Calculated properties

According to RPBE on rescaled rev-vdW-DF2 geometries, a single I_Sc defect 2.6 Å beneath the Sc-terminated ScSi(010) surface (b > a > c) (remark: the same calculation in rev-vdW-DF2 missed its lab check on pure metals; reference state: run without spin, though it may be magnetic; reference state: metastable, as a structure with a displaced host atom lies lower) has a segregation energy relative to the equivalent site 4.8 Å below the surface (negative if this site is favored) of -0.02 eV.
At the optB88-vdW//rev-vdW-DF2 level, CH₃NH₂(ads) → CH₃(ads) + NH₂(ads) on Pt(111) (remark: not checked against measurements) shows a reaction energy with each species adsorbed separately of 0.43 eV.
According to DFT-r2SCAN, Ta migration by the interstitial mechanism in TiB2 (space group P6/mmm) (remark: not checked against measurements; may not be converged with the cell's size) has a solution energy at the highest saddle point, relative to bulk Ta of 15.34 eV.
At the r²SCAN on HSE06 geometries level, Li on Ga's site next to interstitial H in β-Ga2O3 (space group C2/m) (charge 0, spin 1/2, on the Ga site with 4 O at a mean 1.84 Å, about C1 symmetry) shows a total spin population on the Ga atoms of -0.02 electrons, a total spin population on the H atoms of 0.00 electrons, a total spin population on the Li atoms of 0.00 electrons and a total spin population on the O atoms of 1.03 electrons.